Computed values

Q: What does HSE06 hybrid DFT give for As at the Sc position in rock-salt ScS [No. 225] (sublattice concentration 1/16)?
A: The mean density of states in a window of roughly ±0.4 eV centred on EF is 0.510 states/eV per atom.

Task: estimate the rVV10 result for a neutral S vacancy defect (site 2 of 5) in W3TaS5Se3 [No. 1] (supercell of 24 atoms) (remark: doubtful: the average over energy may be far from the value at the Fermi level itself, and can even change the other way).
Answer: mean density of states in a window of roughly ±0.4 eV centred on EF 0.182 states/eV per atom

Task: estimate the HSEsol result for ZnCaSi [No. 194] (remark: doubtful: the average over energy may be far from the value at the Fermi level itself, and can even change the other way).
Answer: mean density of states in a window of roughly ±0.4 eV centred on EF 0.198 states/eV per atom

Task: estimate the r²SCAN+SOC result for Ge substituting for Ga (8-fold site) in Au8Ga3Sn2 [C2/m] (1 in 6).
Answer: mean density of states in a window of roughly ±0.4 eV centred on EF 0.300 states/eV per atom

Task: estimate the SG4 result for Ta6W5Al [Immm].
Answer: mean density of states in a window of roughly ±0.4 eV centred on EF 0.692 states/eV per atom

Task: estimate the DFT (PBEsol) result for Ni4MnY2P3 [No. 115].
Answer: mean density of states in a window of roughly ±0.4 eV centred on EF 0.626 states/eV per atom, spin polarization near the Fermi level 7.05 % and highest spin moment of any atom 2.869 Bohr magnetons

Task: estimate the optB88-vdW result for Al2AuZr2 [No. 12].
Answer: mean density of states in a window of roughly ±0.4 eV centred on EF 0.649 states/eV per atom

Q: What does DFT (PBEsol) give for Zn2Ti5Hf3 [No. 38] (remark: doubtful: it relaxed to a cell whose proportions differ from the given one's by over 8%)?
A: The mean density of states in a window of roughly ±0.4 eV centred on EF is 1.154 states/eV per atom and the energy of mixing ΔE_mix (reference states: Ti4Zn and Hf4Zn, both in space group I4/mmm) is 19.60 meV per atom.

Q: What does DFT (PBEsol) give for Pb at the In position (site 3 of 5) in In5N3P2 [No. 8] (sublattice concentration 1/15)?
A: The mean density of states in a window of roughly ±0.4 eV centred on EF is 0.122 states/eV per atom.

Task: estimate the optB86b-vdW result for a neutral Mg-on-Ni antisite in AlNiRuMg [No. 216] (supercell of 32 atoms).
Answer: mean density of states in a window of roughly ±0.4 eV centred on EF 0.390 states/eV per atom

Q: What does r2SCAN meta-GGA give for Hf substituting for Ta in TiTaW [P3m1] (1 in 9)?
A: The mean density of states in a window of roughly ±0.4 eV centred on EF is 1.069 states/eV per atom.

Q: What does HSE06 hybrid DFT give for Zn3Ca5 [No. 69]?
A: The mean density of states in a window of roughly ±0.4 eV centred on EF is 0.668 states/eV per atom.

Q: What does r²SCAN+rVV10 give for Ge at the Ga position in GaMg [No. 187] (sublattice concentration 1/18) (remark: doubtful)?
A: The mean density of states in a window of roughly ±0.4 eV centred on EF is 0.320 states/eV per atom.

Q: What does r2SCAN meta-GGA give for Pd13Mo3 [No. 38]?
A: The mean density of states in a window of roughly ±0.4 eV centred on EF is 0.848 states/eV per atom.

Task: estimate the optB88-vdW result for vanadium at the In position in beta-W-type InNb3 (doped with 25% vanadium).
Answer: mean density of states in a window of roughly ±0.4 eV centred on EF 1.079 states/eV per atom

Task: estimate the r2SCAN meta-GGA result for a neutral Sn-on-Ag antisite (site 1 of 3) in SnIn4Ag3 [No. 156] (supercell of 32 atoms).
Answer: mean density of states in a window of roughly ±0.4 eV centred on EF 0.388 states/eV per atom

Q: What does HSE06 hybrid DFT give for Nb at the Al position (6-fold site) in Al3Pt2 [No. 164] (sublattice concentration 1/18)?
A: The mean density of states in a window of roughly ±0.4 eV centred on EF is 0.190 states/eV per atom.

Q: What does r2SCAN meta-GGA give for a neutral Zn-on-C antisite in AlZnNb4C2 [No. 187] (supercell of 32 atoms)?
A: The mean density of states in a window of roughly ±0.4 eV centred on EF is 0.431 states/eV per atom.

Q: What does r2SCAN meta-GGA give for VNi2Si3 [P-4m2]?
A: The mean density of states in a window of roughly ±0.4 eV centred on EF is 0.592 states/eV per atom, the G_VRH is 76.63 GPa, the Hill-averaged Young's modulus is 200.9 GPa, the C11 is 313.0 GPa, the C12 is 75.92 GPa and the C13 is 136.1 GPa.

Task: estimate the DFT-LDA result for a neutral W vacancy in W3Ni2N [P4132] (24-atom cell).
Answer: mean density of states in a window of roughly ±0.4 eV centred on EF 0.705 states/eV per atom

Q: What does r²SCAN+SOC give for a neutral Y vacancy defect (12-fold site) in AlGa2Y6 [No. 189] (supercell of 27 atoms)?
A: The mean density of states in a window of roughly ±0.4 eV centred on EF is 1.128 states/eV per atom.

Task: estimate the DFT (PBEsol) result for GaNiZr4 [No. 97].
Answer: mean density of states in a window of roughly ±0.4 eV centred on EF 1.112 states/eV per atom

Task: estimate the DFT (PBEsol) result for Cl substituting for P in LaRhP [I41md] (1 in 10).
Answer: mean density of states in a window of roughly ±0.4 eV centred on EF 0.549 states/eV per atom

Task: estimate the HSEsol result for Sn4S5Te3 [No. 156].
Answer: mean density of states in a window of roughly ±0.4 eV centred on EF 0.196 states/eV per atom